First-principles data

With HSE12s, we obtain for V2Rh2In [I4/mmm, tetragonal] a computed bandgap of 0.00 eV.
With DFT-HSE06, we obtain for Sn3HfS3Se5 [P3m1, trigonal] (+1% biaxial strain parallel to (0001)) a computed bandgap of 1.36 eV.
With r2SCAN+D3(BJ), we obtain for As4Se2S3 [C2/c, monoclinic] (-1.2% [100] uniaxial strain) a computed bandgap of 0.86 eV.
Calculations on ZnAl2O4 spinel [Fd-3m] (+3.6% biaxial strain in the (111) plane) with DFT-HSE06 yield a computed bandgap of 5.16 eV.
Calculations on Ru3CoNiCu5 [P4mm, tetragonal] (at 8 GPa) with DFT-PBEsol yield a computed bandgap of 0.00 eV.
With DFT-HSE06, we obtain for Pb4MgSe2Te3 [I4mm] a computed bandgap of 0.93 eV.
Calculations on Fe6Co2MnNi [P4mm, tetragonal] with rVV10 yield a computed bandgap of 0.00 eV.
With optPBE-vdW, we obtain for Hf2Re3Fe [R-3m, rhombohedral] (constrained to the Hf2Mn3Fe lattice) a computed bandgap of 0.00 eV.
With DFT-HSE06, we obtain for Co2Fe5Pd3 [P2/m, monoclinic] a computed bandgap of 0.00 eV.
With DFT-r2SCAN, we obtain for B19 MoRh (-1% biaxial strain parallel to (100)) a computed bandgap of 0.00 eV. When unstrained MoRh (phase not stated) is measured, the band gap is 0 eV (a metal, no gap).
Calculations on BeHg4Se5 [I-4, tetragonal] (-1.6% biaxial strain parallel to (100)) with B1WC yield a computed bandgap of 0.49 eV.
With HLE16, we obtain for BaAl2SnO6 [R-3, rhombohedral] (constrained to the BaAl2PbO6 lattice) a computed bandgap of 4.60 eV.
With HSE06+D3(BJ), we obtain for C4N5S3 [P-1, triclinic] (+1% [010] uniaxial strain) a computed bandgap of 0.00 eV.
Calculations on WSO6 [Cmmm] with PBE0@PBE yield a computed bandgap of 3.52 eV.
With HSE06@PBE, we obtain for Rb2AgBiBr6 [Fm-3m, cubic] a computed bandgap of 2.13 eV.
With DFT-r2SCAN, we obtain for Mg3Cd3S4Se2 [P3m1, trigonal] (under biaxial strain of +3% in the (0001) plane, other dimensions fixed) a computed bandgap of 1.79 eV.
With HLE17, we obtain for CaZrNb2O8 [I-4m2, tetragonal] (sheared by +4.5% between the [110] and [001] axes) a computed bandgap of 3.53 eV.
Calculations on Li2In2Te3S [C2, monoclinic] with evGW0@PBEsol yield a computed bandgap of 2.51 eV.
With r2SCAN+D3(BJ), we obtain for La4HF3Cl8 [Imm2] (at 1.5 GPa) a computed bandgap of 4.41 eV.
Calculations on Y3CoAlS7 [P6_3, hexagonal] with DFT-HSE06 (remark: doubtful: the run may have ended in a false, metastable or unconverged electronic or spin state) yield a computed bandgap of 0.00 eV.
Calculations on Ni2AgIn4 [R-3m] with DFT-HSE06 yield a computed bandgap of 0.00 eV.
With DFT-r2SCAN, we obtain for Ni3Fe4 [I4/mmm, tetragonal] a computed bandgap of 0.00 eV.
Calculations on MgScIn6 [P4/mmm] with DFT-HSE06 yield a computed bandgap of 0.00 eV.
With DFT-PBEsol, we obtain for ScPd2Sb [Fm-3m, cubic] a computed bandgap of 0.00 eV.